Calculated properties

Cu3VTe2Se2 in No. 35, p-type transport by r2SCAN with spin–orbit coupling (remark: The undoped crystal's own electrons and holes change the coefficient by 10 μV/K or more up to 10¹⁸ per cm³ at 600 K and up to 10¹⁹ at 900 K, and the second set's often at heavier doping and lower temperature too. Those values hang on the gap, and on giving electrons and holes the same relaxation time. r2SCAN usually makes a gap too narrow) → Seebeck coefficient α for a doping density of 1e+18/cm³ at 600 K 500 μV/K, Seebeck coefficient α for a doping density of 1e+19/cm³ at 600 K 331 μV/K, Seebeck coefficient α for a doping density of 1e+20/cm³ at 600 K 175 μV/K, Seebeck coefficient α for a doping density of 1e+21/cm³ at 600 K 90 μV/K
antifluorite Rb2S in Fm-3m, holes by r2SCAN with spin–orbit coupling → Seebeck coefficient α for a doping density of 1e+18/cm³ at 600 K 870 μV/K, Seebeck coefficient α for a doping density of 1e+19/cm³ at 600 K 671 μV/K, Seebeck coefficient α for a doping density of 1e+20/cm³ at 600 K 473 μV/K, Seebeck coefficient α for a doping density of 1e+21/cm³ at 600 K 274 μV/K
Sc11Nb3O24 in No. 1, p-type transport by HSE06 with spin–orbit coupling → Seebeck coefficient α for a doping density of 1e+18/cm³ at 600 K 763 μV/K, Seebeck coefficient α for a doping density of 1e+19/cm³ at 600 K 565 μV/K, Seebeck coefficient α for a doping density of 1e+20/cm³ at 600 K 368 μV/K, Seebeck coefficient α for a doping density of 1e+21/cm³ at 600 K 178 μV/K
Cu2InAlS4 in I-42m, electrons by r2SCAN with spin–orbit coupling (remark: The undoped crystal's own electrons and holes change the coefficient by 10 μV/K or more up to 10¹⁸ per cm³ at 900 K, and the second set's often at heavier doping and lower temperature too. Those values hang on the gap, and on giving electrons and holes the same relaxation time. r2SCAN usually makes a gap too narrow. HSE06 gives these bands a gap of 1.75 eV) → Seebeck coefficient α for a doping density of 1e+18/cm³ at 600 K -388 μV/K, Seebeck coefficient α for a doping density of 1e+19/cm³ at 600 K -201 μV/K, Seebeck coefficient α for a doping density of 1e+20/cm³ at 600 K -72 μV/K
Zn2TiO4 in No. 227, p-type transport by r2SCAN with spin–orbit coupling → Seebeck coefficient α for a doping density of 1e+18/cm³ at 600 K 776 μV/K, Seebeck coefficient α for a doping density of 1e+19/cm³ at 600 K 578 μV/K, Seebeck coefficient α for a doping density of 1e+20/cm³ at 600 K 382 μV/K, Seebeck coefficient α for a doping density of 1e+21/cm³ at 600 K 204 μV/K
ScAlSe3 in Ama2, holes by HSE06 with spin–orbit coupling → Seebeck coefficient α for a doping density of 1e+18/cm³ at 600 K 552 μV/K, Seebeck coefficient α for a doping density of 1e+19/cm³ at 600 K 355 μV/K, Seebeck coefficient α for a doping density of 1e+20/cm³ at 600 K 168 μV/K, Seebeck coefficient α for a doping density of 1e+21/cm³ at 600 K 54 μV/K
SiSeS in Ima2, holes by r2SCAN with spin–orbit coupling → Seebeck coefficient α for a doping density of 1e+18/cm³ at 600 K 724 μV/K, Seebeck coefficient α for a doping density of 1e+19/cm³ at 600 K 525 μV/K, Seebeck coefficient α for a doping density of 1e+20/cm³ at 600 K 328 μV/K, Seebeck coefficient α for a doping density of 1e+21/cm³ at 600 K 138 μV/K
CaGeF6 in No. 148, electron carriers by HSE06 with spin–orbit coupling → Seebeck coefficient α for a doping density of 1e+18/cm³ at 600 K -529 μV/K, Seebeck coefficient α for a doping density of 1e+19/cm³ at 600 K -332 μV/K, Seebeck coefficient α for a doping density of 1e+20/cm³ at 600 K -151 μV/K, Seebeck coefficient α for a doping density of 1e+21/cm³ at 600 K -41 μV/K